{"compound": "Ga₅SbAs₄", "space_group": "I-4, No. 82", "method": "DFT (r2SCAN)", "bulk modulus [GPa]": 68}
{"compound": "Zr₁₅Zn₂AlSb₂", "space_group": "R-3m, No. 166", "method": "r²SCAN+rVV10", "volume [Å³/atom]": 21.0}